| Formula | Space group | Case | Functional | Remark | Ionization energy [eV] |
|---|---|---|---|---|---|
| ordered In0.75Ga0.25Se | P21/m | sheet, 1 layer thick | HSE06@PBE | doubtful | 6.5 |
| ZrSiC2 | P63mc | (10-10) face, 8.6 Å thick | HSE06@PBE | - | 3.4 |
| ordered Sn0.5Ge0.5Te | R3m | (11-20) face, 4.3 Å thick | DFT-PBE | - | 4.0 |
| GaN | - | (110) film, about 8 Å thick, with B for the outermost Ga | WC | - | 6.0 |
| 3R-molybdenum diselenide | R3m | sheet, 2-layer | vdW-DF-C09 | doubtful | 5.3 |
| Ga3P2As | P3m1 | (11-20) face, 5.8 Å thick | DFT-PBEsol | - | 5.3 |
| Bi4Sb2Te9 | C2/m | sheet, 2-layer | rVV10 | - | 5.1 |
| ordered Hf0.5Zr0.5SSe | Cm | sheet, 1 layer thick | HSE06@PBE | - | 6.2 |
| Cd5S3SeTe | R3m | (11-20) surface, 4.2 Å film | DFT-PBE | - | 5.6 |
| ordered In0.6Al0.4P | R3m | (11-20) face, 6.1 Å thick | AM05 | - | 5.3 |
| Ga2NAs | P3m1 | (11-20) face, 5.4 Å thick | RPBE | - | 5.0 |
| ordered Cd0.5Mg0.5Te | P3m1 | (11-20) face, 11.4 Å thick | DFT-PBEsol | - | 5.6 |
| indium nitride | F-43m | (110) face, 5.3 Å thick | DFT-PBEsol | - | 5.3 |
| ordered SnS0.5Se0.5 | Pmn21 | (100) face, 6.2 Å thick | DFT-PBEsol | - | 5.2 |
| C | Fd-3m | (111) surface, 8.2 Å film, hydrogen-capped | DFT-PBE | - | 3.6 |
| yttrium tantalate | P21 | (100) face, 5.1 Å thick | DFT-PBEsol | - | 6.7 |